Computed values

According to PBEsol+U, rhombohedral NiO (R-3m) (+0.75% uniaxial strain along [1-100]) has a net moment of 0.00 μB per atom.